Computed values

formula  space group  system  theory  remark  result
Ga₂Al₂P₃As  P3m1  -  GFN1-xTB (tight binding)  -  lowest zone-center optical phonon frequency (negative if imaginary) 49.54 cm^-1
In₄PAs₂Sb  R3m  -  MACE-MPA-0 (machine-learned potential)  -  lowest zone-center optical phonon frequency (negative if imaginary) 29.42 cm^-1
Sc₂Ag₃  I4/mmm  P = 10 GPa  PET-OMat-S (machine-learned potential)  -  lowest zone-center optical phonon frequency (negative if imaginary) 102.8 cm^-1
La2Rh2Ag  P2/m  -2.4% biaxial strain in the (001) plane  DFT-PBEsol  doubtful: it relaxed to a cell whose proportions differ from the given one's by over 8%  lowest zone-center optical phonon frequency (negative if imaginary) 50.33 cm^-1
ZnAsS₃  C2/m  +1% (001) biaxial strain  rVV10  -  lowest zone-center optical phonon frequency (negative if imaginary) 30.10 cm^-1
Hf3GeO8  Pmmm  -  r2SCAN+D3(BJ)  -  lowest zone-center optical phonon frequency (negative if imaginary) 57.28 cm^-1; mean high-frequency relative permittivity 4.444; directionally averaged long-wavelength refractive index 2.108
Pb₃SnSe₄  R3̄m  -3% (0001) biaxial strain  CHGNet 0.3.0 (machine-learned potential)  -  lowest zone-center optical phonon frequency (negative if imaginary) 18.02 cm^-1
HfReSe2Te2  P-6m2  -  rVV10  -  lowest zone-center optical phonon frequency (negative if imaginary) 16.71 cm^-1
3R graphite (carbon)  -  P = 1.5 GPa  DFT (LDA)  -  lowest zone-center optical phonon frequency (negative if imaginary) 819.0 cm^-1
ZnSbS3  C2/m  -  r2SCAN+D3(BJ)  -  lowest zone-center optical phonon frequency (negative if imaginary) 50.20 cm^-1
AgPtAs  F-43m  -  N12  -  lowest zone-center optical phonon frequency (negative if imaginary) 118.5 cm^-1
Mg₃BeS₄  R3̄m  -  r2SCAN+D4  -  lowest zone-center optical phonon frequency (negative if imaginary) -218.5 cm^-1; mean high-frequency relative permittivity 5.492; directionally averaged long-wavelength refractive index 2.344; birefringence (ne − no) -0.024
In₃AlAs₃P  R3m  -  DFT-r2SCAN  -  lowest zone-center optical phonon frequency (negative if imaginary) 39.29 cm^-1; average lattice thermal conductivity at 300 K 18.57 W/m-K; 300 K lattice thermal conductivity (LTC) transverse to the c axis 21.41 W/m-K; isotopically pure lattice thermal conductivity κ_pure at 300 K, averaged over x, y and z 18.60 W/m-K
Si₃Ni₂  Immm  same cell size and shape as Al₃Ni₂  PET-OMat-S (machine-learned potential)  -  lowest zone-center optical phonon frequency (negative if imaginary) 64.33 cm^-1
Nb3AuN  Pm-3m  -  MACE-MPA-0 (machine-learned potential)  -  lowest zone-center optical phonon frequency (negative if imaginary) 99.29 cm^-1
Ru7Co  Fm-3m  -  DFT-r2SCAN  -  lowest zone-center optical phonon frequency (negative if imaginary) 100.0 cm^-1